DFT results

Si2H6* → SiH3SiH2* + H* step on Co/Si-terminated CoSi(100) carrying 3.2 preadsorbed N,N'-dimethylacetamidinate (Me-amd) ligands per nm², 1.56 nm² cell, Me-amd: N,N'-dimethylacetamidinate | rev-vdW-DF2 (remark: this method missed its lab check on clean surfaces' barriers; the layer rearranges into a lower form than its reference; the layer has a lower arrangement that the search missed) | reverse activation barrier from the separately adsorbed products 0.14 eV
conversion of adsorbed N2H4 to 2 NH2 adsorbates on acac/Ir(111) at a surface ligand density of 3.1 nm⁻², 1.61 nm² cell, acac: acetylacetonate | r2SCAN+rVV10//rev-vdW-DF2 (remark: the same calculation in rev-vdW-DF2 missed its lab check on clean surfaces' barriers; the layer rearranges into a lower form than its reference; the layer has a lower arrangement that the search missed; the search may have missed a lower arrangement of the layer) | reverse activation barrier from the separately adsorbed products 0.51 eV
SiH2I2* dissociation to SiH2I* + I* on the (10-12) face of Si-terminated NbSi2 carrying 7.8 CH3 per nm², lateral cell area: 1.53 nm² | r2SCAN+rVV10//rev-vdW-DF2 (remark: the same calculation in rev-vdW-DF2 missed its lab check on clean surfaces' barriers; the surface itself rearranges; an adsorbed state may be short-lived; the saddle has no imaginary mode on a rigid slab; the layer rearranges into a higher form than its reference, and a lower one may exist; may include a further rebuilding of the surface; an earlier saddle may be higher) | reverse activation barrier from the separately adsorbed products 1.64 eV
bond cleavage in BH3* to yield BH2* and H* on Mo(110) with an acetylacetonate adlayer of 2.3 ligands nm⁻², 1.75 nm² cell, acac: acetylacetonate | r2SCAN+rVV10//rev-vdW-DF2 (remark: the same calculation in rev-vdW-DF2 missed its lab check on clean surfaces' barriers; the layer rearranges into a higher form than its reference, and a lower one may exist; the layer has a lower arrangement that the search missed; the barrier may be too high, as the path starts above the reactants' lowest state) | reverse activation barrier from the separately adsorbed products 0.57 eV
reaction Rh(CH2CHCH2)* → Rh* + CH2CHCH2* on Al/Rh-terminated RhAl(110) precovered with 3.0 Cl per nm², lateral cell area: 1.01 nm² | RPBE//rev-vdW-DF2 (remark: DFT didn't follow the whole path) | reverse activation barrier from the separately adsorbed products 0.93 eV | energy of the transition state less that on the clean surface, both relative to the gas 0.05 eV
dissociation of adsorbed N2 into 2 N adatoms on Ru(10-15) with NH preadsorbed at 8.9 nm⁻², lateral cell area: 1.35 nm² | optB88-vdW//rev-vdW-DF2 (remark: the same calculation in rev-vdW-DF2 missed its lab check on clean surfaces' barriers; the layer rearranges into a higher form than its reference, and a lower one may exist; the barrier may be too high, as the path starts above the reactants' lowest state) | reverse activation barrier from the separately adsorbed products 0.93 eV
the reaction MoO2Cl2* + Si* → MoO2Cl* + SiCl* on Si-terminated Mo3Si(110) precovered with 11.8 O per nm², 1.35 nm² cell | optB88-vdW//rev-vdW-DF2 (remark: the same calculation in rev-vdW-DF2 missed its lab check on clean surfaces' barriers; the surface itself rearranges; the layer rearranges into a higher form than its reference, and a lower one may exist; an adsorbed state may be short-lived; the layer has a lower arrangement that the search missed; the barrier may be too high, as the path starts above the reactants' lowest state) | reverse activation barrier from the separately adsorbed products 4.56 eV
the reaction SiH3CH3* → CH3* + SiH3* on Si-terminated PtSi(011) (axes b < a < c) precovered with 4.4 PF3 per nm², 1.58 nm² cell | r2SCAN+rVV10//rev-vdW-DF2 (remark: the same calculation in rev-vdW-DF2 missed its lab check on clean surfaces' barriers; the layer rearranges into a lower form than its reference; an adsorbed state may be short-lived; counts from the reactant's rearranged layer; the search may have missed a lower arrangement of the layer) | reverse activation barrier from the separately adsorbed products 2.65 eV
reaction SiH3Cl* → SiH3* + Cl* on Si-terminated IrSi(011) (axes b < a < c) precovered with 8.9 Cl per nm², lateral cell area: 1.57 nm² | RPBE//rev-vdW-DF2 (remark: the layer rearranges into a higher form than its reference, and a lower one may exist) | reverse activation barrier from the separately adsorbed products 2.10 eV | energy of the transition state relative to the gas-phase reactant 3.02 eV
surface reaction SiCl2_ad → SiCl_ad + Cl_ad on Si-terminated CoSi2(111) in the presence of 10.8 coadsorbed O per nm², lateral cell area: 1.12 nm² | r2SCAN+rVV10//rev-vdW-DF2 (remark: the same calculation in rev-vdW-DF2 missed its lab check on clean surfaces' barriers; the surface itself rearranges; the layer rearranges into a lower form than its reference; an adsorbed state may be short-lived; the layer has a lower arrangement that the search missed; may include a further rebuilding of the surface; only an estimate, as no saddle converged) | reverse activation barrier from the separately adsorbed products 0.86 eV
CH2CHCH2(ads) → CH2CHCH(ads) + H(ads) on RhSi(011) (MnP structure, b < a < c), Si termination, Si precoverage 10.1 nm⁻², lateral cell area: 1.58 nm² | rev-vdW-DF2 (remark: this method missed its lab check on clean surfaces' barriers; the surface itself rearranges; the search may have missed a lower arrangement of the layer) | reverse activation barrier from the separately adsorbed products 2.15 eV | energy of the transition state less that on the clean surface, both relative to the gas 0.59 eV
reaction Ru(chd)(CO)* → Ru(chd)* + CO* on Ru/Si-terminated CsCl-type RuSi(110) precovered with 14.4 Si per nm², 0.97 nm² cell, chd: 1,3-cyclohexadiene | RPBE//rev-vdW-DF2 (remark: the surface itself rearranges; an adsorbed state may be short-lived; the saddle has no imaginary mode on a rigid slab) | reverse activation barrier from the separately adsorbed products 0.86 eV
AlH(CH3)2* dissociation to Al(CH3)2* + H* on the (100) face of Al-terminated RuAl carrying 1.9 PF3 per nm², lateral cell area: 1.07 nm² | optB88-vdW//rev-vdW-DF2 (remark: the same calculation in rev-vdW-DF2 missed its lab check on clean surfaces' barriers) | reverse activation barrier from the separately adsorbed products 0.40 eV | energy of the transition state relative to the gas-phase reactant -1.28 eV | energy of the transition state less that on the clean surface, both relative to the gas -0.36 eV
Si3H8* + F* → SiH3SiH2SiH2* + HF* on Si-terminated TaSi2(10-12) with a F precoverage of 15.7 per nm², lateral cell area: 1.53 nm² | RPBE//rev-vdW-DF2 (remark: the surface itself rearranges; the layer rearranges into a lower form than its reference; the layer has a lower arrangement that the search missed; the barrier may be far too high, as the path may not begin at the reactant's lowest pose; the layer rearranges into a higher form than its reference, and a lower one may exist; the search may have missed a lower arrangement of the layer; may include a further rebuilding of the surface) | reverse activation barrier from the separately adsorbed products 2.30 eV
C54-TiSi2(111) surface step SiH3Cl(a) → SiH3(a) + Cl(a) (Si-terminated, 3.7 N(CH3)2/nm² preadsorbed), lateral cell area: 1.36 nm² | RPBE//rev-vdW-DF2 (remark: the layer rearranges into a higher form than its reference, and a lower one may exist) | reverse activation barrier from the separately adsorbed products 0.82 eV | energy of the transition state relative to the gas-phase reactant 1.48 eV | energy of the transition state less that on the clean surface, both relative to the gas 0.85 eV
decomposition of CoCl2* to CoCl* + Cl* over Al/Co-terminated CoAl(110) in the presence of coadsorbed CH3 (6.6 nm⁻²), lateral cell area: 0.91 nm² | r2SCAN+rVV10//rev-vdW-DF2 (remark: the same calculation in rev-vdW-DF2 missed its lab check on clean surfaces' barriers; the energy of spin polarization is rev-vdW-DF2's; the slab's lower magnetic state isn't used; may be off by tenths of an eV, from the treatment of spin) | reverse activation barrier from the separately adsorbed products 1.05 eV
surface reaction SiH2Cl2_ad → SiHCl2_ad + H_ad on Si-terminated WSi2(112) (tetragonal phase) in the presence of 14.5 coadsorbed O per nm², lateral cell area: 1.24 nm² | r2SCAN+rVV10//rev-vdW-DF2 (remark: the same calculation in rev-vdW-DF2 missed its lab check on clean surfaces' barriers; the surface itself rearranges; the layer rearranges into a higher form than its reference, and a lower one may exist; an adsorbed state may be short-lived; the layer rearranges into a lower form than its reference; the layer has a lower arrangement that the search missed; the barrier may be too high, as the path starts above the reactants' lowest state; may include a further rebuilding of the surface) | reverse activation barrier from the separately adsorbed products 2.27 eV
surface reaction of adsorbed Si2H6 with adsorbed Br, giving adsorbed SiH3SiH2 and HBr, on Si-terminated tetragonal MoSi2(112) carrying 6.5 pre-adsorbed Br per nm², lateral cell area: 1.24 nm² | r2SCAN+rVV10//rev-vdW-DF2 (remark: the same calculation in rev-vdW-DF2 missed its lab check on clean surfaces' barriers; the surface itself rearranges; the layer rearranges into a higher form than its reference, and a lower one may exist; the layer has a lower arrangement that the search missed; the barrier may be too high, as the path starts above the reactants' lowest state) | reverse activation barrier from the separately adsorbed products 1.14 eV
the reaction SiHCl3* → SiCl3* + H* on Si-terminated NiSi2(111) precovered with 15.6 Ni per nm², 1.15 nm² cell | r2SCAN+rVV10//rev-vdW-DF2 (remark: the same calculation in rev-vdW-DF2 missed its lab check on clean surfaces' barriers; only an estimate, as no saddle converged; a reactant or product has no intact minimum; the top lies below the separated reactants or products) | reverse activation barrier from the separately adsorbed products -0.02 eV | energy of the transition state relative to the gas-phase reactant -1.95 eV | energy of the transition state less that on the clean surface, both relative to the gas -2.15 eV
Al(CH3)3* → Al(CH3)2* + CH3* on the (111) face of Al3Sc, Al/Sc-terminated, with 5.2 I nm⁻² preadsorbed, lateral cell area: 1.16 nm² | RPBE//rev-vdW-DF2 (remark: the layer rearranges into a higher form than its reference, and a lower one may exist) | reverse activation barrier from the separately adsorbed products 0.89 eV | energy of the transition state relative to the gas-phase reactant 1.54 eV
reaction Si2H6* → 2 SiH3* on Rh(111) precovered with 1.3 hfac per nm², 1.57 nm² cell, hfac: hexafluoroacetylacetonate | RPBE//rev-vdW-DF2 (remark: the path may rise further; only an estimate, as no saddle converged; further bonds break past the saddle) | reverse activation barrier from the separately adsorbed products 3.90 eV | energy of the transition state relative to the gas-phase reactant 0.55 eV
the reaction NiCl2* + H* → NiCl* + HCl* on Ni/Si-terminated NiSi(111) precovered with 2.6 H per nm², 1.16 nm² cell | RPBE//rev-vdW-DF2 (remark: the layer rearranges into a higher form than its reference, and a lower one may exist; the barrier may be too low, as DFT didn't follow the whole path) | reverse activation barrier from the separately adsorbed products 0.42 eV
the reaction SiH2I2* → SiH2I* + I* on Ni-terminated δ-Ni2Si(100) (axes b < a < c) precovered with 13.4 Si per nm², 1.05 nm² cell | RPBE//rev-vdW-DF2 (remark: the surface itself rearranges; the saddle is mainly another motion than the bond's breaking) | reverse activation barrier from the separately adsorbed products 1.88 eV | energy of the transition state relative to the gas-phase reactant 0.64 eV